{"compound": "vacuum-separated HfO2 (101) slab containing 8 cation layers and constructed from the monoclinic structure (space group P21/c)", "system": "after adsorption of 2 H2O per 41 Å² on each of the two surfaces", "method": "r²SCAN+rVV10", "remark": "not checked against measurements", "change from the bulk in the spacing between cation layers 1 and 2 (counted from the surface, mean of both faces) [%]": -5.9, "change from the bulk in the spacing between cation layers 2 and 3 (counted from the surface, mean of both faces) [%]": 3.8, "change from the bulk in the spacing between cation layers 3 and 4 (counted from the surface, mean of both faces) [%]": -1.0, "change from the bulk in the spacing between cation layers 4 and 5 (counted from the surface, mean of both faces) [%]": 2.2}
{"compound": "vacuum-separated Hf0.5Zr0.5O2 (011) slab containing 8 cation layers and constructed from the monoclinic structure (space group P21/c)", "system": "alternating Hf/Zr layers, 1 substitution(s) of 2 F for one O per 38 Å² cell on each side", "method": "r²SCAN+rVV10", "remark": "not checked against measurements", "change from the bulk in the spacing between cation layers 1 and 2 (counted from the face with the higher vacuum level) [%]": -7.2, "change from the bulk in the spacing between cation layers 2 and 3 (counted from the face with the higher vacuum level) [%]": 2.8, "change from the bulk in the spacing between cation layers 3 and 4 (counted from the face with the higher vacuum level) [%]": -1.2, "change from the bulk in the spacing between cation layers 4 and 5 (counted from the face with the higher vacuum level) [%]": 0.8, "change from the bulk in the spacing between cation layers 5 and 6 (counted from the face with the higher vacuum level) [%]": -1.1, "change from the bulk in the spacing between cation layers 6 and 7 (counted from the face with the higher vacuum level) [%]": 2.7}
{"compound": "free-standing (111) slab of polar orthorhombic (Pca21) ZrO2 with 6 cation layers", "system": "polar axis [001], no adsorbates", "method": "r²SCAN+rVV10", "remark": "this method missed its lab check", "change from the bulk in the spacing between cation layers 1 and 2 (counted from the polarization's positive face) [%]": -0.6, "change from the bulk in the spacing between cation layers 2 and 3 (counted from the polarization's positive face) [%]": 0.8, "change from the bulk in the spacing between cation layers 3 and 4 (counted from the polarization's positive face) [%]": 0.7, "change from the bulk in the spacing between cation layers 4 and 5 (counted from the polarization's positive face) [%]": 0.5, "change from the bulk in the spacing between cation layers 5 and 6 (counted from the polarization's positive face) [%]": 0.1}